Relaxed structures from a DFT study of interstitial H in amorphous Sn-Zn oxide (Sn:Zn = 1:2)

They can include metastable forms and reference structures, such as a clean host or a free molecule. Learned potentials proposed many of the starting structures, and made any amorphous part.

A periodic cell (HO88Sn22Zn44, charge -1), relaxed in HSE06:
155
Lattice="12.4303 0 0 0 12.4303 0 0 0 12.4303" pbc="T T T"
Sn 0.171 8.764 0.003
O 5.194 6.146 0.056
O 10.597 9.203 0.08
O 11.481 2.849 0.444
Zn 0.459 5.838 0.441
O 6.381 11.748 0.38
O 9.824 11.917 0.377
Zn 8.005 0.483 0.517
Zn 11.154 0.915 0.517
O 2.574 6.524 0.578
O 2.534 12.158 0.6
Sn 9.068 5.855 0.693
O 2.005 9.147 0.718
O 6.505 2.482 0.766
Sn 6.397 9.663 0.817
Zn 4.577 12.03 1.097
Zn 4.683 2.743 1.346
O 1.046 4.515 1.621
O 7.282 5.279 1.666
O 0.221 7.513 1.674
O 6.772 7.857 1.821
Sn 10.058 10.473 1.777
O 8.818 1.573 1.926
Sn 7.946 3.353 1.887
O 9.625 7.258 1.902
Zn 1.705 10.703 1.881
O 12.076 10.685 1.948
O 8.083 10.078 2.031
O 12.258 1.11 2.124
Sn 5.513 6.208 2.111
Sn 2.243 7.637 2.232
O 4.251 1.101 2.328
Sn 12.293 3.106 2.278
O 9.724 4.461 2.311
Zn 2.288 1.121 2.381
O 4.417 4.408 2.424
O 5.264 10.514 2.362
O 4.23 7.724 2.472
Zn 2.493 4.515 3.031
Zn 11.298 7.772 2.957
Sn 8.292 8.107 3.152
O 10.02 11.854 3.321
O 1.653 2.716 3.434
O 2.148 9.305 3.378
O 1.615 12.034 3.401
O 10.06 9.153 3.48
Zn 6.852 10.785 3.504
Zn 4.107 9.633 3.6
Sn 12.002 12.071 3.59
Zn 8.757 0.867 3.711
O 7.354 3.259 3.806
O 2.288 6.335 3.843
O 11.653 3.696 4.048
Zn 5.095 0.774 4.106
Sn 10.113 5.182 4.129
Zn 5.513 3.897 4.224
O 5.529 5.933 4.239
O 8.492 6.468 4.321
O 11.566 6.463 4.277
O 6.97 0.001 4.427
O 7.317 9.193 4.462
O 4.142 11.634 4.842
O 11.989 1.101 4.955
Zn 3.907 6.867 5.001
Zn 1.207 9.467 5.049
O 12.029 10.55 4.96
O 4.829 2.377 5.105
Zn 2.327 12.392 5.139
Zn 0.724 6.143 5.346
Sn 0.604 2.759 5.415
O 4.274 8.849 5.358
Zn 10.21 9.787 5.403
O 8.878 1.266 5.649
Zn 7.037 5.961 5.555
Zn 8.122 3.092 5.727
O 9.624 4.391 5.813
O 1.584 4.451 5.816
Zn 6.162 8.757 5.869
O 2.002 1.508 6.248
O 0.948 7.932 6.19
O 2.027 10.796 6.372
Sn 7.643 12.176 6.352
Zn 10.669 1.195 6.584
O 6.772 4.278 6.579
O 10.149 8.226 6.617
O 8.938 10.743 6.613
H 11.048 11.964 6.618
Zn 3.933 2.051 6.689
Sn 4.076 10.74 6.656
O 6.176 10.692 6.749
Zn 0.135 11.39 6.915
O 11.731 2.858 7.032
O 3.624 6.425 7.016
O 6.645 7.29 6.957
Zn 2.797 4.723 7.286
O 11.894 5.915 7.373
Zn 2.571 8.08 7.423
O 3.99 0.166 7.608
Zn 8.608 7.542 7.582
Sn 10.58 4.439 7.675
Sn 11.816 7.898 7.683
O 9.012 3.086 7.921
O 7.134 0.739 8.002
O 4.067 9.285 8.011
O 11.902 9.885 8.055
Zn 2.169 0.719 8.241
O 3.365 3.165 8.182
O 9.011 5.72 8.23
Zn 10.12 10.876 8.204
O 9.989 0.451 8.438
Sn 7.447 4.525 8.427
Zn 5.038 6.963 8.381
Zn 6.657 9.835 8.466
O 0.525 12.323 8.637
O 1.183 7.955 8.83
Zn 5.385 0.358 8.988
O 7.805 8.517 9.078
Sn 8.591 1.6 9.281
Zn 1.011 9.927 9.311
O 6.115 5.668 9.377
Zn 11.624 0.932 9.528
O 10.609 7.83 9.57
O 11.155 4.512 9.713
O 5.746 10.989 9.673
O 7.464 3.215 9.907
O 9.588 10.521 10.033
O 2.614 10.888 9.998
Zn 2.136 6.744 10.081
O 3.904 7.635 10.09
Zn 4.197 9.717 10.117
O 2.126 1.393 10.183
O 4.983 1.822 10.151
Sn 3.352 2.955 10.212
O 2.656 4.856 10.37
Zn 11.378 6.323 10.367
O 10.227 1.998 10.485
Sn 9.069 8.654 10.627
O 7.74 0.737 10.916
Zn 7.161 11.317 10.933
Zn 6.537 6.286 11.12
O 0.316 10.269 11.155
Sn 1.651 12.112 11.207
Zn 6.426 2.327 11.296
O 0.511 7.097 11.332
Zn 10.904 11.099 11.28
O 12.196 0.311 11.378
Sn 10.474 3.692 11.412
O 8.363 6.873 11.52
O 7.701 9.608 11.73
Zn 3.924 7.74 12.102
O 4.819 9.405 12.098
O 3.642 3.151 12.207
Zn 3.466 5.029 12.238
O 10.91 5.56 12.217
O 8.726 3.996 12.338

A periodic cell (HO88Sn22Zn44, charge -1), relaxed in r2SCAN:
155
Lattice="12.4303 0 0 0 12.4303 0 0 0 12.4303" pbc="T T T"
O 5.205 6.112 0.025
O 10.589 9.132 0.014
O 6.265 11.716 0.309
O 11.548 2.826 0.397
Zn 0.496 5.826 0.419
O 9.819 11.849 0.368
Zn 10.843 1.004 0.646
O 2.584 6.48 0.582
Sn 9.117 5.881 0.661
O 2.02 9.139 0.724
Sn 6.354 9.619 0.748
O 2.489 12.121 0.667
O 6.561 2.406 0.809
Zn 7.515 0.527 1.096
Zn 4.5 11.967 1.121
Zn 4.694 2.721 1.309
O 7.334 5.271 1.641
O 0.98 4.564 1.701
O 0.221 7.498 1.666
O 9.044 1.644 1.815
O 6.756 7.821 1.793
Sn 10.063 10.447 1.759
Sn 8.046 3.372 1.864
O 9.645 7.268 1.906
Zn 1.695 10.667 1.937
O 8.096 9.99 1.961
O 12.083 10.618 2.009
Sn 5.522 6.169 2.089
O 12.065 1.134 2.232
Sn 2.243 7.607 2.246
O 4.18 1.106 2.264
Sn 12.185 3.149 2.303
O 9.864 4.466 2.298
O 5.219 10.432 2.287
Zn 2.255 1.146 2.405
O 4.41 4.371 2.407
O 4.233 7.686 2.491
Zn 11.315 7.748 2.964
O 6.981 0.269 3.111
Zn 2.475 4.487 3.06
Sn 8.276 8.137 3.125
O 1.583 2.7 3.422
O 2.167 9.292 3.403
Zn 6.863 10.861 3.409
O 9.993 11.801 3.355
O 1.576 12.043 3.414
O 10.088 9.132 3.497
Zn 8.792 0.884 3.639
Zn 4.165 9.563 3.594
Sn 11.965 12.074 3.646
O 7.426 3.327 3.78
Zn 5.254 0.808 3.93
O 2.3 6.311 3.872
O 11.59 3.58 4.159
Zn 5.525 3.873 4.196
Sn 10.119 5.184 4.159
O 5.553 5.897 4.228
O 11.614 6.429 4.274
O 8.491 6.502 4.317
O 7.338 9.325 4.434
O 4.313 11.599 4.769
O 4.893 2.326 5.047
Zn 3.937 6.84 4.998
Zn 1.228 9.485 5.059
O 12.013 10.604 5.11
Zn 2.514 12.38 5.059
O 11.978 0.903 5.261
H 6.409 0.208 5.401
Zn 0.739 6.114 5.399
O 4.372 8.813 5.361
Zn 10.174 9.753 5.368
Sn 0.642 2.694 5.454
Zn 7.06 5.914 5.543
O 8.848 1.263 5.561
Zn 8.092 3.075 5.697
O 1.621 4.424 5.816
O 9.558 4.443 5.847
Zn 6.291 8.715 5.878
O 2.129 1.495 6.103
O 0.956 7.947 6.177
O 2.146 10.793 6.304
Sn 7.653 12.146 6.44
Zn 10.541 1.401 6.596
O 6.756 4.24 6.576
O 10.121 8.237 6.619
Sn 4.201 10.668 6.6
O 9.15 10.896 6.571
Zn 3.973 1.998 6.65
Zn 0.234 11.492 6.772
O 6.283 10.505 6.878
O 3.633 6.425 7
O 6.681 7.226 6.961
O 11.762 2.912 7.054
Zn 2.874 4.684 7.25
O 11.903 5.955 7.318
Zn 2.575 8.081 7.411
O 4.122 0.109 7.591
Zn 8.613 7.503 7.597
Sn 10.595 4.473 7.678
Sn 11.816 7.947 7.661
O 9.053 3.034 7.875
O 4.031 9.278 8.038
O 11.951 9.987 7.983
O 7.251 0.646 8.144
O 3.507 3.163 8.148
Zn 10.176 10.876 8.238
O 0.532 0.097 8.323
O 10.143 0.456 8.297
O 9.023 5.704 8.29
Zn 2.392 0.32 8.428
Sn 7.441 4.497 8.43
Zn 5.024 6.95 8.384
Zn 6.666 9.774 8.648
O 1.174 7.976 8.82
Zn 5.471 0.333 9.037
O 7.879 8.474 9.109
Sn 8.69 1.571 9.288
Zn 1.005 9.909 9.302
O 6.103 5.655 9.376
Zn 11.77 1.02 9.456
O 10.684 7.881 9.548
O 11.232 4.548 9.689
O 5.759 10.985 9.771
O 7.559 3.227 9.934
O 2.566 10.999 9.896
Zn 2.128 6.695 10.023
O 3.875 7.599 10.049
O 9.612 10.569 10.036
Zn 4.174 9.731 10.087
O 2.168 1.33 10.189
O 5.051 1.805 10.172
Sn 3.395 2.922 10.17
O 2.64 4.824 10.348
Zn 11.43 6.354 10.336
O 10.349 2.022 10.389
Sn 9.145 8.681 10.671
O 7.849 0.769 10.929
Zn 7.286 11.4 10.985
Zn 6.567 6.283 11.105
O 0.333 10.291 11.149
Zn 6.541 2.266 11.298
O 0.563 7.093 11.313
Zn 10.914 11.224 11.268
Sn 1.615 12.111 11.298
O 12.175 0.363 11.353
Sn 10.536 3.702 11.377
O 8.387 6.88 11.5
O 7.683 9.613 11.683
O 4.767 9.343 12.024
Zn 3.889 7.679 12.053
O 3.654 3.131 12.182
Zn 3.466 5 12.209
O 10.957 5.583 12.185
O 8.782 4.002 12.324
Sn 0.18 8.757 12.423

A periodic cell (HO88Sn22Zn44, charge -1), relaxed in HSE06:
155
Lattice="12.4303 0 0 0 12.4303 0 0 0 12.4303" pbc="T T T"
O 5.213 6.123 0.029
O 10.605 9.136 0.043
O 6.263 11.71 0.319
O 11.511 2.83 0.414
Zn 0.487 5.824 0.419
O 9.83 11.838 0.394
O 2.583 6.484 0.575
Zn 10.779 1.024 0.7
Sn 9.121 5.883 0.668
O 1.997 9.128 0.736
O 2.475 12.098 0.665
O 6.566 2.427 0.791
Sn 6.364 9.622 0.762
Zn 7.454 0.558 1.133
Zn 4.487 11.944 1.123
Zn 4.693 2.726 1.29
O 7.322 5.279 1.618
O 1.002 4.531 1.656
O 0.223 7.488 1.667
O 9.023 1.664 1.819
O 6.747 7.833 1.816
Sn 10.061 10.451 1.784
Sn 8.039 3.392 1.854
O 9.623 7.282 1.898
Zn 1.663 10.655 1.947
O 8.1 9.99 1.969
Sn 5.525 6.172 2.089
O 12.066 10.625 2.051
O 4.173 1.108 2.244
O 12.073 1.129 2.229
Sn 2.24 7.603 2.234
Sn 12.226 3.13 2.289
O 9.819 4.5 2.292
O 5.223 10.423 2.295
Zn 2.251 1.129 2.405
O 4.426 4.377 2.401
O 4.225 7.671 2.476
Zn 11.295 7.737 2.948
Zn 2.482 4.495 3.027
O 6.965 0.285 3.098
Sn 8.273 8.143 3.13
O 1.588 2.704 3.403
O 2.166 9.273 3.4
Zn 6.857 10.866 3.412
O 9.994 11.817 3.359
O 1.565 12.041 3.421
O 10.08 9.133 3.5
Zn 8.774 0.889 3.643
Zn 4.166 9.528 3.586
Sn 11.96 12.084 3.655
O 7.437 3.34 3.765
Zn 5.232 0.82 3.924
O 2.297 6.313 3.851
O 11.597 3.597 4.109
Sn 10.109 5.182 4.145
Zn 5.539 3.867 4.189
O 5.551 5.899 4.22
O 11.59 6.428 4.267
O 8.495 6.506 4.306
O 7.343 9.322 4.434
O 4.324 11.613 4.795
Zn 3.935 6.834 4.998
O 4.946 2.32 5.077
Zn 1.228 9.489 5.057
O 12.019 10.626 5.121
Zn 2.509 12.368 5.066
O 11.959 0.942 5.226
H 6.562 12.362 5.227
Sn 0.631 2.705 5.431
Zn 0.724 6.127 5.383
O 4.372 8.814 5.365
Zn 10.192 9.745 5.381
Zn 7.059 5.93 5.539
O 8.834 1.261 5.569
Zn 8.098 3.083 5.696
O 1.593 4.431 5.803
O 9.582 4.438 5.832
Zn 6.29 8.736 5.885
O 2.126 1.522 6.043
O 0.947 7.952 6.182
O 2.157 10.786 6.3
Sn 7.687 12.124 6.448
Zn 10.542 1.416 6.59
Zn 3.952 1.99 6.645
O 6.779 4.257 6.584
O 10.142 8.238 6.641
Sn 4.206 10.674 6.605
O 9.167 10.88 6.6
Zn 0.258 11.464 6.799
O 6.275 10.507 6.907
O 11.763 2.935 7.028
O 3.621 6.416 7.007
O 6.693 7.24 6.959
Zn 2.829 4.679 7.253
O 11.899 5.962 7.349
Zn 2.577 8.083 7.413
O 4.111 0.101 7.596
Zn 8.622 7.512 7.62
Sn 10.601 4.477 7.672
Sn 11.825 7.947 7.673
O 9.069 3.043 7.87
O 4.015 9.299 8.037
O 11.963 9.981 8.007
O 7.252 0.67 8.098
O 3.47 3.155 8.147
O 0.54 0.136 8.299
O 10.138 0.464 8.295
O 9.032 5.699 8.275
Zn 10.187 10.874 8.267
Sn 7.46 4.505 8.424
Zn 5.022 6.918 8.382
Zn 2.401 0.288 8.481
Zn 6.661 9.772 8.662
O 1.172 7.967 8.822
Zn 5.487 0.337 9.025
O 7.887 8.485 9.13
Sn 8.694 1.581 9.266
Zn 0.997 9.882 9.343
O 6.133 5.657 9.376
Zn 11.767 1.022 9.457
O 10.677 7.884 9.563
O 11.209 4.539 9.694
O 5.759 10.992 9.78
O 7.572 3.231 9.909
O 2.546 11.004 9.917
Zn 2.131 6.7 10.038
O 5.054 1.83 10.138
O 3.875 7.609 10.055
Zn 4.173 9.742 10.094
O 9.631 10.559 10.063
O 2.189 1.321 10.225
Sn 3.393 2.918 10.161
O 2.651 4.817 10.327
Zn 11.409 6.346 10.339
O 10.331 2.028 10.39
Sn 9.146 8.687 10.683
O 7.832 0.766 10.873
Zn 7.28 11.399 11.006
Zn 6.587 6.281 11.111
O 0.342 10.284 11.184
O 12.182 0.356 11.329
Zn 6.547 2.269 11.271
O 0.549 7.094 11.313
Zn 10.923 11.217 11.308
Sn 1.604 12.111 11.313
Sn 10.523 3.698 11.38
O 8.404 6.889 11.514
O 7.688 9.608 11.701
O 4.78 9.353 12.044
Zn 3.91 7.686 12.062
O 3.675 3.145 12.155
Zn 3.481 5.014 12.18
O 10.95 5.571 12.188
O 8.782 4.017 12.319
Sn 0.175 8.738 12.428

A periodic cell (HO88Sn22Zn44, charge -1), relaxed in r2SCAN:
155
Lattice="12.4303 0 0 0 12.4303 0 0 0 12.4303" pbc="T T T"
O 5.186 6.111 0.046
O 10.568 9.143 0.029
O 6.246 11.726 0.332
O 11.524 2.835 0.386
Zn 0.474 5.835 0.412
O 9.784 11.856 0.39
O 2.561 6.491 0.588
Zn 10.812 1.016 0.653
Sn 9.1 5.889 0.655
O 1.999 9.155 0.727
O 2.477 12.145 0.698
O 6.548 2.411 0.808
Sn 6.342 9.638 0.793
Zn 7.493 0.53 1.127
Zn 4.497 11.982 1.174
Zn 4.685 2.722 1.322
O 7.321 5.283 1.636
O 0.943 4.582 1.705
O 0.204 7.508 1.661
O 9.035 1.661 1.81
O 6.737 7.829 1.816
Sn 10.046 10.455 1.776
Sn 8.027 3.383 1.864
O 9.618 7.272 1.908
Zn 1.683 10.68 1.947
O 8.078 10.003 2.011
O 12.069 10.639 2.011
Sn 5.506 6.174 2.109
O 12.028 1.156 2.241
Sn 2.222 7.619 2.249
O 4.182 1.12 2.311
Sn 12.142 3.171 2.3
O 9.864 4.467 2.296
O 5.231 10.451 2.346
Zn 2.254 1.171 2.415
O 4.393 4.373 2.426
O 4.213 7.696 2.488
Zn 11.293 7.729 2.946
Zn 2.447 4.501 3.049
O 6.984 0.288 3.116
Sn 8.257 8.139 3.145
O 1.557 2.72 3.415
O 2.148 9.304 3.406
O 9.992 11.795 3.383
O 1.569 12.063 3.418
O 10.083 9.124 3.498
Zn 6.872 10.881 3.521
Zn 8.809 0.898 3.632
Zn 4.154 9.55 3.607
Sn 11.963 12.097 3.644
O 7.405 3.376 3.776
O 2.268 6.32 3.872
Zn 5.28 0.796 3.98
O 11.569 3.584 4.17
Zn 5.498 3.866 4.208
Sn 10.1 5.184 4.162
O 5.52 5.903 4.245
O 11.584 6.444 4.289
O 8.471 6.495 4.317
O 7.327 9.284 4.492
O 4.327 11.607 4.814
Zn 3.888 6.817 5.018
O 4.961 2.308 5.113
Zn 1.236 9.498 5.074
O 12.016 10.627 5.117
Zn 2.531 12.402 5.053
O 11.995 0.897 5.286
Zn 10.281 9.73 5.344
Zn 0.706 6.129 5.415
O 4.289 8.789 5.378
O 8.891 1.348 5.516
Sn 0.638 2.709 5.451
Zn 7.04 5.912 5.544
Zn 8.086 3.112 5.688
O 1.599 4.447 5.827
O 9.543 4.488 5.869
Zn 6.195 8.667 5.887
O 2.14 1.527 6.076
O 0.914 7.966 6.187
Sn 7.346 12.337 6.202
O 2.121 10.828 6.298
Zn 10.521 1.452 6.583
O 6.744 4.247 6.587
Sn 4.163 10.663 6.636
O 9.008 10.863 6.584
Zn 3.967 1.995 6.681
O 10.063 8.305 6.662
H 8.438 10.086 6.693
Zn 0.246 11.565 6.765
O 6.21 10.419 6.911
O 3.597 6.418 7.03
O 6.651 7.199 6.984
O 11.764 2.935 7.056
Zn 2.838 4.675 7.277
O 11.864 5.988 7.324
Zn 2.53 8.072 7.422
O 4.103 0.111 7.62
Zn 8.568 7.473 7.626
Sn 10.585 4.483 7.689
Sn 11.783 7.973 7.686
O 9.053 3.041 7.871
O 11.935 10.02 7.97
O 7.214 0.672 8.079
O 3.923 9.297 8.079
O 3.479 3.159 8.173
O 10.146 0.45 8.259
O 9.007 5.704 8.327
Zn 10.197 10.917 8.272
O 0.538 0.113 8.353
Sn 7.424 4.494 8.44
Zn 4.984 6.922 8.418
Zn 2.402 0.307 8.502
Zn 6.599 9.784 8.692
O 1.136 7.997 8.841
Zn 5.487 0.357 9.042
O 7.874 8.524 9.102
Sn 8.661 1.549 9.24
Zn 0.988 9.94 9.305
O 6.088 5.647 9.4
Zn 11.759 1.04 9.46
O 10.661 7.896 9.56
O 11.231 4.553 9.692
O 5.709 11.006 9.807
O 7.555 3.216 9.929
O 2.541 11.022 9.936
Zn 2.109 6.716 10.045
O 9.596 10.584 10.049
O 3.863 7.603 10.078
Zn 4.138 9.744 10.123
O 2.143 1.346 10.234
O 5.033 1.815 10.195
Sn 3.378 2.93 10.198
Zn 11.404 6.362 10.341
O 10.317 2.022 10.358
O 2.63 4.838 10.361
Sn 9.12 8.7 10.685
O 7.826 0.756 10.888
Zn 7.248 11.401 11.009
Zn 6.547 6.276 11.129
O 0.303 10.308 11.155
Zn 6.545 2.262 11.298
O 0.538 7.106 11.317
Zn 10.886 11.241 11.29
Sn 1.585 12.131 11.338
O 12.143 0.379 11.374
Sn 10.505 3.697 11.363
O 8.366 6.892 11.498
O 7.666 9.624 11.714
Zn 3.886 7.688 12.082
O 4.756 9.354 12.063
O 3.621 3.138 12.212
Zn 3.447 5.008 12.225
O 10.933 5.585 12.178
O 8.76 4.01 12.32
Sn 0.161 8.773 12.425

A periodic cell (HO88Sn22Zn44, charge -1), relaxed in HSE06:
155
Lattice="12.4303 0 0 0 12.4303 0 0 0 12.4303" pbc="T T T"
O 5.194 6.123 0.046
O 10.588 9.143 0.055
O 6.249 11.718 0.349
O 11.491 2.837 0.406
Zn 0.466 5.83 0.412
O 9.806 11.841 0.411
O 2.56 6.492 0.578
Zn 10.763 1.029 0.695
Sn 9.103 5.887 0.661
O 1.98 9.14 0.735
O 2.468 12.118 0.694
O 6.553 2.425 0.8
Sn 6.356 9.636 0.801
Zn 7.432 0.556 1.18
Zn 4.485 11.951 1.174
Zn 4.683 2.723 1.306
O 7.307 5.287 1.612
O 0.968 4.546 1.662
O 0.208 7.495 1.659
O 9.01 1.673 1.821
O 6.731 7.836 1.835
Sn 10.049 10.452 1.796
Sn 8.023 3.399 1.857
O 9.602 7.28 1.899
O 8.087 9.994 2.013
Zn 1.652 10.666 1.953
Sn 5.509 6.176 2.104
O 12.057 10.641 2.054
O 12.034 1.148 2.239
Sn 2.22 7.612 2.235
O 4.188 1.114 2.293
Sn 12.191 3.143 2.288
O 9.816 4.497 2.293
O 5.236 10.433 2.347
Zn 2.266 1.15 2.425
O 4.405 4.38 2.413
O 4.205 7.68 2.469
Zn 11.278 7.719 2.929
Zn 2.456 4.507 3.019
O 6.979 0.28 3.145
Sn 8.258 8.136 3.145
O 1.565 2.718 3.4
O 2.145 9.284 3.399
O 9.998 11.801 3.385
O 1.56 12.059 3.425
O 10.078 9.121 3.498
Zn 6.868 10.864 3.518
Zn 8.807 0.896 3.641
Zn 4.149 9.519 3.596
Sn 11.961 12.103 3.653
O 7.408 3.384 3.76
O 2.267 6.32 3.851
Zn 5.265 0.796 3.989
O 11.579 3.598 4.119
Sn 10.096 5.181 4.147
Zn 5.506 3.863 4.192
O 5.519 5.904 4.233
O 11.566 6.44 4.277
O 8.478 6.493 4.306
O 7.337 9.271 4.49
O 4.323 11.607 4.827
Zn 3.886 6.811 5.015
O 4.958 2.317 5.114
Zn 1.234 9.501 5.07
O 12.016 10.646 5.129
Zn 2.518 12.389 5.065
O 11.978 0.933 5.253
Zn 10.283 9.731 5.348
Sn 0.627 2.717 5.432
Zn 0.691 6.14 5.404
O 4.288 8.783 5.376
O 8.888 1.357 5.523
Zn 7.039 5.92 5.538
Zn 8.098 3.126 5.677
O 1.572 4.451 5.816
O 9.571 4.482 5.853
Zn 6.191 8.675 5.886
O 2.13 1.546 6.033
O 0.903 7.971 6.192
Sn 7.355 12.356 6.205
O 2.13 10.817 6.297
Zn 10.525 1.463 6.585
O 6.767 4.255 6.594
Sn 4.168 10.668 6.636
O 9.007 10.868 6.593
Zn 3.945 1.992 6.674
O 10.079 8.315 6.679
H 8.429 10.102 6.683
Zn 0.263 11.53 6.795
O 6.202 10.417 6.909
O 11.765 2.957 7.032
O 3.584 6.409 7.035
O 6.662 7.206 6.977
Zn 2.796 4.669 7.28
O 11.855 5.998 7.349
Zn 2.533 8.076 7.424
O 4.098 0.105 7.62
Zn 8.574 7.48 7.642
Sn 10.59 4.487 7.684
Sn 11.787 7.977 7.695
O 9.073 3.049 7.873
O 11.934 10.016 7.993
O 7.231 0.691 8.072
O 3.914 9.316 8.073
O 3.447 3.153 8.173
O 0.55 0.143 8.335
O 10.15 0.456 8.266
O 9.014 5.699 8.307
Zn 10.185 10.916 8.287
Sn 7.445 4.495 8.433
Zn 4.982 6.888 8.415
Zn 2.413 0.287 8.538
Zn 6.604 9.797 8.685
O 1.132 7.991 8.839
Zn 5.502 0.365 9.031
O 7.879 8.538 9.114
Sn 8.673 1.559 9.234
Zn 0.979 9.918 9.338
O 6.119 5.645 9.396
Zn 11.762 1.036 9.466
O 10.651 7.896 9.57
O 11.207 4.545 9.697
O 5.717 11.012 9.809
O 7.573 3.222 9.912
O 2.526 11.024 9.954
Zn 2.112 6.72 10.057
O 3.864 7.611 10.079
Zn 4.142 9.754 10.124
O 9.617 10.572 10.069
O 5.04 1.841 10.166
Sn 3.379 2.927 10.19
O 2.169 1.336 10.264
O 2.642 4.83 10.34
Zn 11.385 6.354 10.343
O 10.311 2.027 10.367
Sn 9.118 8.704 10.689
O 7.823 0.757 10.857
Zn 7.244 11.406 11.029
Zn 6.565 6.274 11.129
O 0.316 10.299 11.186
Zn 6.557 2.263 11.278
O 0.526 7.103 11.315
Zn 10.9 11.227 11.323
Sn 1.582 12.127 11.347
O 12.157 0.369 11.355
Sn 10.498 3.693 11.369
O 8.382 6.9 11.51
O 7.673 9.62 11.726
Zn 3.906 7.696 12.087
O 4.773 9.363 12.078
O 3.641 3.15 12.188
Zn 3.463 5.021 12.197
O 10.927 5.572 12.182
O 8.762 4.019 12.318
Sn 0.159 8.751 12.425
